First-principles data

DFT (r2SCAN) run on Sr2CuO3 [Immm] finished: elastic constant (C44) = 78.8 GPa, elastic constant (C55) = 45.5 GPa, elastic constant (C66) = 51.6 GPa